- NbK₃Te₄ (I4̄3m, No. 217): r2SCAN+rVV10 theoretical density 3.96 g/cm³, energy of cohesion 3.38 eV per atom
- Os₂MgO₆ (P4₂/mnm, No. 136), start: r²SCAN: spin-polarised G0W0@r2SCAN energy of the lowest unoccupied d state above the CBM (G0W0 from r2SCAN) 0.00 eV